MACE-MPA-0+D3(BJ) (machine-learned potential) predicts that a (112̄0)-oriented surface of ScCuOS in R3̄m (7.2 Å slab) has a surface energy of 1.21 J/m2.
LDA gives a (110)-oriented surface of RuIr₂Co in P4/mmm (7.5 Å slab) a density of states within about 0.2 eV of the Fermi level of 1.380 states/eV per atom, a spin polarisation near the Fermi level of -10.65 % and a largest spin moment on one atom of 1.135 μB.
PBEsol gives the (10-10) surface of In2Sn7 in P-31m (19.7 Å film) a surface energy of 0.51 J/m2.
r2SCAN gives a (010)-oriented surface of Ag₃MnF₇ in Cm (10.6 Å slab) a largest spin moment on one atom of 2.812 μB.
PET-OMat-S+D3(BJ) (machine-learned potential) gives the neutral point defect Va_Hg (site 1 of 2) in Cd₅Hg₂Se₇ in P1 (relative to the pure elements, supercell of 28 atoms) a formation energy of 2.33 eV.
r2SCAN gives Pd₆Ge₂As in P6̄2m a formation energy of -0.48 eV/atom.
PBEsol predicts that the point defect Pb_Ca in tetragonal CaWO₄ (with 12.5% lead) has a calculated widest gap near the Fermi level of 3.618 eV and a calculated gap between filled and empty levels of 3.618 eV.
HSE06 gives a (101̄1)-oriented surface of MgBe₂N₂ in P3̄m1 (6.8 Å slab) a surface energy of 1.17 J/m2.